{"formula": "monoclinic HfO2", "sg": "P21/c", "case": "Lu on Hf's site next to Y on Hf's site, charge -1, spin 1/2, about C1 symmetry, nucleus: Hf with 7 O at 2.04 to 2.26 Å, 3.91 Å from the atom with the most spin", "xc": "r2SCAN on HSE06 geometries", "remark": "this charge is never the stable one", "spin-up minus spin-down electron count in the atom's Voronoi cell [electrons]": -0.001}
{"formula": "4H-carborundum", "sg": "P63mc", "case": "complex of vanadium replacing Si and P replacing C, 4H polytype, charge 0, spin 1, on the quasi-cubic site of C and the quasi-cubic site of Si, about C3v symmetry, nucleus: P with 3 Si at 2.15 to 2.16 Å and 1 V at 2.28 Å, part of the defect, 2.28 Å from the atom with the most spin", "xc": "r2SCAN on HSE06 geometries", "spin-up minus spin-down electron count in the atom's Voronoi cell [electrons]": 0.031}